Simulation summary

compound; space group; case; functional; energy of formation [eV]
Sc2BiFeO6; R3; neutral Fe vacancy, 40-atom cell, from the pure elements; DFT (PBE); 4.09